{"compound": "Hf2N", "space_group": "P42/mnm, No. 136", "method": "DFT-PBE", "cell volume per atom [A^3/atom]": 15.6}